Computed values

* WC-type NbN: DFT (r2SCAN) N(E) within ~0.2 eV of E<sub>F</sub> 0.089 states/eV per atom
* AgCu2GaS4 [I-42m]: DFT (r2SCAN) N(E) within ~0.2 eV of E<sub>F</sub> 0.696 states/eV per atom
* SrPdAs [P6<sub>3</sub>/mmc]: MS-B86bl N(E) within ~0.2 eV of E<sub>F</sub> 0.607 states/eV per atom
* MgCoB [P4/nmm]: SCAN N(E) within ~0.2 eV of E<sub>F</sub> 0.213 states/eV per atom
* TiRuAl<sub>6</sub> [P4/mmm]: rSCAN N(E) within ~0.2 eV of E<sub>F</sub> 0.373 states/eV per atom
* MoAg<sub>8</sub> [I4/mmm]: DFT-PBEsol N(E) within ~0.2 eV of E<sub>F</sub> 0.600 states/eV per atom, spin polarisation of the electronic states near the Fermi level -12.55 %, Voigt–Reuss–Hill shear modulus 30.16 GPa, E<sub>VRH</sub> 83.22 GPa, single-crystal elastic constant C11 172.1 GPa, single-crystal elastic constant C12 73.05 GPa
* W<sub>3</sub>Ge [Pm-3n]: DFT-PBEsol N(E) within ~0.2 eV of E<sub>F</sub> 0.466 states/eV per atom
* V<sub>3</sub>N [P6<sub>3</sub>22], in the W<sub>3</sub>N lattice: HSEsol N(E) within ~0.2 eV of E<sub>F</sub> 0.588 states/eV per atom
* ZrNbRu2 [P4/mmm]: hybrid DFT (HSE06) (remark: doubtful: the k-mesh, or the interpolation on it, may be too coarse) N(E) within ~0.2 eV of E<sub>F</sub> 0.491 states/eV per atom, mean Fermi speed 4.264 10⁵ m/s
* Ti<sub>3</sub>Au [P4/mmm]: MS-PBEl N(E) within ~0.2 eV of E<sub>F</sub> 1.032 states/eV per atom, mean Fermi speed 1.985 10⁵ m/s
* Al<sub>2</sub>MoVN<sub>4</sub> [P3m1]: TM N(E) within ~0.2 eV of E<sub>F</sub> 0.290 states/eV per atom
* ScRhNiLi [F-43m], in the ScRhNiZn lattice: DFT-PBEsol N(E) within ~0.2 eV of E<sub>F</sub> 0.355 states/eV per atom, mean Fermi speed 6.460 10⁵ m/s, maximum local spin moment 0.000 μ_B
* ZnCu7 [Fm-3m]: hybrid DFT (HSE06) N(E) within ~0.2 eV of E<sub>F</sub> 0.235 states/eV per atom
* Sc4CSeS2 [P2/m]: LAK N(E) within ~0.2 eV of E<sub>F</sub> 0.315 states/eV per atom
* Au<sub>3</sub>Ag<sub>2</sub>In [P-6m2], +0.75% [11-20]/[0001] shear strain: BEEF-vdW N(E) within ~0.2 eV of E<sub>F</sub> 0.292 states/eV per atom, energy difference ΔE with respect to the unstrained lattice 0.078 meV/atom, shear stress σ<sub>s</sub> 0.162 GPa
* HfZn2Si [P4/mmm]: r²SCAN+D3(BJ)-ATM N(E) within ~0.2 eV of E<sub>F</sub> 0.275 states/eV per atom, mean Fermi speed 8.110 10⁵ m/s, orientationally averaged unscreened plasma frequency 6.224 eV, bare in-plane plasma frequency ω<sub>p</sub>,ab 6.555 eV, c-axis Drude plasma frequency 5.501 eV, ρ<sub>0λ</sub> averaged over transport directions 12.89 10⁻¹⁶ Ω m²
* SrMoF6 [I4/m], +2% uniaxial strain along [110], other dimensions held: DFT (r2SCAN) (remark: doubtful: the run may have ended in a false, metastable or unconverged electronic or spin state) N(E) within ~0.2 eV of E<sub>F</sub> 0.716 states/eV per atom, spin polarisation of the electronic states near the Fermi level 100 %
* Ti<sub>3</sub>B<sub>4</sub> [Immm]: DFT (LDA) N(E) within ~0.2 eV of E<sub>F</sub> 0.358 states/eV per atom
* TaSiP [P4/nmm], in the TaSiAs lattice: HSEsol N(E) within ~0.2 eV of E<sub>F</sub> 0.179 states/eV per atom
* ScRh2PtB [P4/mmm], on the lattice of ScRh2NiB: MS2 N(E) within ~0.2 eV of E<sub>F</sub> 0.081 states/eV per atom
* CaRuPb<sub>2</sub>O<sub>6</sub> [R-3]: OFR2 N(E) within ~0.2 eV of E<sub>F</sub> 0.289 states/eV per atom, spin polarisation of the electronic states near the Fermi level 40.22 %, maximum local spin moment 1.264 μ_B
* MoVFeAl [P4mm], in the MoMnFeAl lattice: DFT (r2SCAN) N(E) within ~0.2 eV of E<sub>F</sub> 0.570 states/eV per atom, mean Fermi speed 2.995 10⁵ m/s, spin polarisation of the electronic states near the Fermi level 23.41 %, maximum local spin moment 1.733 μ_B
* ZrPdGa [P-6m2], in the NbPdGa lattice: DFT (r2SCAN) (remark: doubtful) N(E) within ~0.2 eV of E<sub>F</sub> 0.484 states/eV per atom
* Pd<sub>3</sub>WS<sub>3</sub>Se<sub>2</sub> [Cm]: r²SCAN+D3(BJ)+SOC (remark: doubtful: the average over energy may be far from the value at the Fermi level itself, and can even change the other way) N(E) within ~0.2 eV of E<sub>F</sub> 0.418 states/eV per atom